Q: What does r²SCAN+U give for Zn10Ni3O16 [Pmn21]?
A: The magnetic moment is 0.0 μ_B/atom.